Formula & Space group & System & Functional & Average DOS within approximately ±0.2 eV of the Fermi level [states/eV per atom] \\
\hline
CaZnPb & P63mc & at 0.5 GPa & PBEsol & 0.137 \\
tetragonal SrMgSi & P4$_{2}$/mmc, No. 131 & - & rSCAN & 0.143 \\
trigonal GaSnSe$_{3}$ & P$\bar{3}$1m, No. 162 & +1.5% (0001) biaxial strain & PBEsol+D3 & 0.112 \\
trigonal dithallium selenide & P$\bar{3}$m1, No. 164 & fixed In$_{2}$Se cell & PBEsol+SOC & 0.223 \\